DFT results

r2SCAN+U predicts that Rb3La2CeO6 (space group C2/m) has a shortest Ce–O distance of 2.44 Å, a shortest La–O distance of 2.46 Å and a shortest Rb–O distance of 2.97 Å.

DFT-r2SCAN gives BaNi4As2 (space group #65) a shortest Ni–As distance of 2.30 Å and a shortest Ba–As distance of 3.37 Å.

DFT-r2SCAN gives CrTi4N5 (space group #139) a shortest Cr–N distance of 2.07 Å and a shortest Ti–N distance of 2.07 Å.

r2SCAN+rVV10 predicts that La3MgO (space group #44) has a shortest La–O distance of 2.34 Å and a shortest La–Mg distance of 3.36 Å.

r2SCAN+rVV10 predicts that Ba3CaY3Te8 (space group #166) has a shortest Y–Te distance of 3.09 Å, a shortest Ca–Te distance of 3.20 Å and a shortest Ba–Te distance of 3.42 Å.

r2SCAN+rVV10 gives AgI2Br (space group P21/c) a shortest Ag–Br distance of 2.71 Å and an I–I nearest-neighbor distance of 2.83 Å.

DFT-r2SCAN gives MgRuIr6 (space group #123) an Ir–Ir nearest-neighbor distance of 2.68 Å, a shortest Ru–Ir distance of 2.68 Å and a shortest Mg–Ir distance of 2.71 Å.

DFT-r2SCAN gives Pb2O3 (space group #167) a shortest Pb–O distance of 2.17 Å.

DFT-r2SCAN gives La2FeRhGe4 (space group #38) a shortest Fe–Ge distance of 2.43 Å, a shortest Rh–Ge distance of 2.44 Å, a Ge–Ge nearest-neighbor distance of 2.51 Å and a shortest La–Ge distance of 3.26 Å.

DFT-r2SCAN gives Pt2MnAl (space group #123) a shortest Pt–Al distance of 2.69 Å and a shortest Pt–Mn distance of 2.69 Å.

r2SCAN+rVV10 predicts that RbKPtP2 (space group #63) has a P–P nearest-neighbor distance of 2.18 Å, a shortest Pt–P distance of 2.41 Å, a shortest K–P distance of 3.27 Å and a shortest Rb–P distance of 3.40 Å.

DFT-r2SCAN gives BaPdAu11 (space group #12) an Au–Au nearest-neighbor distance of 2.73 Å, a shortest Pd–Au distance of 2.79 Å and a shortest Ba–Au distance of 3.32 Å.

DFT-r2SCAN gives La2InAlO6 (space group P21/c) a shortest Al–O distance of 1.92 Å, a shortest In–O distance of 2.15 Å and a shortest La–O distance of 2.40 Å.

DFT-r2SCAN predicts that NaDySiO4 (space group #62) has a shortest Si–O distance of 1.61 Å, a shortest Dy–O distance of 2.21 Å and a shortest Na–O distance of 2.37 Å.

DFT-r2SCAN gives Ag2Au3Zn7 (space group #10) a shortest Au–Zn distance of 2.58 Å, a shortest Ag–Zn distance of 2.59 Å and a Zn–Zn nearest-neighbor distance of 2.63 Å.

DFT-r2SCAN gives Sr10Mg5W3Mo2O30 (space group #87) a shortest Mo–O distance of 1.91 Å, a shortest W–O distance of 1.92 Å, a shortest Mg–O distance of 2.06 Å and a shortest Sr–O distance of 2.61 Å.